Calculated properties

| Crystal | Space group | System | Method | Result |
|---|---|---|---|---|
| trigonal As1 Bi2 Zr6 | P31m | yttrium incorporated on the zirconium sublattice (11-fold site), on 1 of 18 sublattice sites | r²SCAN | mean density of states in a window of roughly ±0.4 eV centred on EF 0.726 states/eV per atom |
| orthorhombic Ag1 Al6 Ni1 Ti4 | Imm2 | neutral aluminum monovacancy (site 3 of 6), 24-atom simulation cell | HSE06 | mean density of states in a window of roughly ±0.4 eV centred on EF 0.520 states/eV per atom |
| V8Ga2C3N3 | P-3m1 | - | AM05 | mean density of states in a window of roughly ±0.4 eV centred on EF 0.614 states/eV per atom |
| WTi3O8 | Pmm2 | neutral F interstitial, 24-atom cell | r²SCAN | mean density of states in a window of roughly ±0.4 eV centred on EF 0.250 states/eV per atom; DOS spin polarization near EF 38.95 %; total spin moment per cell 2.767 μB; maximum local spin moment 0.504 μB |
| orthorhombic Al6 Ta1 Ti5 | Cmmm | neutral titanium monovacancy (next to 8 Al, 1 Ta and 3 Ti), 36-atom simulation cell | PBEsol | mean density of states in a window of roughly ±0.4 eV centred on EF 0.821 states/eV per atom |
| orthorhombic ordered Si0.5Sn0.5 | Pmna | gallium incorporated on the tin sublattice, on 1 of 16 sublattice sites | PBEsol | mean density of states in a window of roughly ±0.4 eV centred on EF 0.124 states/eV per atom |
| tetragonal Al1 Li1 Pt1 Ti1 | P4/nmm | - | PBEsol | mean density of states in a window of roughly ±0.4 eV centred on EF 0.516 states/eV per atom |
| triclinic Hf14 Si9 Sr1 | P1 | well-separated dopants | SCAN+rVV10 | mean density of states in a window of roughly ±0.4 eV centred on EF 0.506 states/eV per atom |
| orthorhombic Al2 Au1 Ca1 | Cmcm | lead incorporated on the aluminum sublattice, on 1 of 16 sublattice sites | TM | mean density of states in a window of roughly ±0.4 eV centred on EF 0.302 states/eV per atom |
| orthorhombic Ge3 Sc1 | Cmcm | - | PBEsol | mean density of states in a window of roughly ±0.4 eV centred on EF 0.345 states/eV per atom |
| cubic Ge2 Ir1 | Fm-3m | gallium incorporated on the germanium sublattice, on 1 of 16 sublattice sites | GAM | mean density of states in a window of roughly ±0.4 eV centred on EF 0.461 states/eV per atom |
| triclinic Co1 Ru3 Si4 Zr4 | P-1 | - | r2SCAN+rVV10 | mean density of states in a window of roughly ±0.4 eV centred on EF 0.504 states/eV per atom; mixing energy relative to ZrCoSi and ZrRuSi in the Cmcm structure -0.142 meV per atom |